{"compound": "Ni in place of one W atom in the top plane of the W(100) surface", "method": "RPBE on rescaled rev-vdW-DF2 geometries", "remark": "the same calculation in rev-vdW-DF2 missed its lab check on pure metals", "substitutional formation energy referenced to ferromagnetic solid Ni and to solid W [eV]": -0.75, "energy of segregation from the corresponding site 4.6 Å deep to this site (negative if favorable) [eV]": -1.88}